When rhombohedral SnBa2TeO6 (R-3) is calculated with r2SCANh, the computed energy band gap is 1.52 eV. We ran HSE on monoclinic ThCu2Ba2Se5 (C2/m) and found that its computed energy band gap is 1.38 eV. When α-NaOH (Cmcm) is calculated with r²SCAN, the computed energy band gap is 3.69 eV. When RbAuSe (Cmcm) is calculated with HSEsol, the computed energy band gap is 2.56 eV. When monoclinic SrHgC2O6 (P2_1/c) is calculated with an optimally tuned hybrid with spin-orbit coupling, the computed energy band gap is 6.48 eV. We ran HSE on tetragonal Cd4CaO5 (I4/m) and found that its computed energy band gap is 1.63 eV. We ran r2SCANh on Mg2TiO4 (P4122) and found that its computed energy band gap is 4.94 eV. We ran r²SCAN on rhombohedral AlBe3LiO5 (R3m) and found that its computed energy band gap is 8.13 eV. We ran HSE on rhombohedral CuAgK2F6 (R3) and found that its computed energy band gap is 2.70 eV. When monoclinic BaSiP2O8 (C2/m) is calculated with HSE, the computed energy band gap is 7.38 eV. When In2HfWO8 (P1) is calculated with r2SCANh, the computed energy band gap is 4.00 eV. We ran HSE on tetragonal BeCN2 (I-4m2) and found that its computed energy band gap is 5.02 eV.